{"compound": "Ba3Ti3O6(BO3)2", "space_group": "P-62m", "method": "r2SCAN+rVV10 with independent particles and HSE06's gap, at long wavelengths", "Δn(ω→0) in the IPA": 0.129, "static refractive index in the independent-particle approximation": 2.05}
{"compound": "HgNiMn2O6", "space_group": "C2/m", "method": "r2SCAN+U", "remark": "the magnetic order is undecided", "net magnetic moment μ [μB per atom]": 0.40}
{"compound": "CuZn4O5", "space_group": "I-4", "system": "temperature: 300", "method": "Boltzmann equation in r2SCAN+U", "remark": "without scattering by spins", "isotropically averaged lattice contribution to the thermal conductivity at 300 K (DFT+U, r2SCAN functional) [W m-1 K-1]": 5.50, "minimum over directions of the lattice thermal conductivity κ_l at 300 K from Boltzmann transport using r2SCAN with a Hubbard U correction [W m-1 K-1]": 5.38, "κ_L,max/κ_L,min at 300 K from the r²SCAN+U phonon BTE": 1.08}
{"compound": "Ni(OH)2", "space_group": "P-3m1", "method": "r2SCAN+U+rVV10", "incompressibility [GPa]": 73, "lab value": "bulk modulus 88 GPa"}
{"compound": "dimolybdenum boride", "space_group": "I4/m", "system": "spin-orbit: if heavy", "method": "anisotropic Eliashberg theory in r2SCAN", "anisotropic Eliashberg T_c (r2SCAN, with any spin-orbit correction) [K]": 9.1}
{"compound": "Ca6RuBi2", "space_group": "P2_1/c", "method": "HSE06", "computed band-gap energy [eV]": 0.00}
{"compound": "KLaPt2O6", "space_group": "Pmn2_1", "method": "r2SCAN", "calculated density [g/cm3]": 8.70, "ΔE vs. competing phases [meV atom⁻¹]": 126}
{"compound": "MoBO3", "space_group": "R-3c", "system": "temperature: 300", "method": "Boltzmann equation in r2SCAN+U", "remark": "without scattering by spins", "Tr(κ_ph)/3 at 300 K from the phonon Boltzmann equation at the r2SCAN+U level [W m-1 K-1]": 37.60, "r2SCAN+U phonon thermal conductivity at 300 K in the direction of poorest heat conduction [W m-1 K-1]": 34.4, "κ_L,max/κ_L,min at 300 K from the r²SCAN+U phonon BTE": 1.14}